When RhMgP$_{2}$ [R3m] is calculated with SevenNet-l3i5 (machine-learned potential), the stiffness matrix element C11 is 94.45 GPa, the stiffness matrix element C12 is 102.1 GPa, the stiffness matrix element C13 is 90.89 GPa, the stiffness matrix element C33 is 98.21 GPa and the stiffness matrix element C44 is -16.97 GPa. When omega-niobium [P6/mmm] is calculated with GFN1-xTB (tight binding), the stiffness matrix element C11 is 88.81 GPa, the stiffness matrix element C12 is 96.39 GPa, the stiffness matrix element C13 is 49.40 GPa, the stiffness matrix element C33 is 256.9 GPa and the stiffness matrix element C44 is -16.96 GPa. We ran MACE-MPA-0 (machine-learned potential) on Pd3Ge [Fm-3m] (at 15 GPa) and found that its stiffness matrix element C11 is 220.0 GPa, its stiffness matrix element C12 is 269.9 GPa and its stiffness matrix element C44 is 44.74 GPa. When CeOS [F$\bar{4}$3m] is calculated with CHGNet 0.3.0 (machine-learned potential) (remark: doubtful: the cell is unstable against strain in DFT), the stiffness matrix element C11 is 152.6 GPa, the stiffness matrix element C12 is 71.98 GPa and the stiffness matrix element C44 is -323.6 GPa.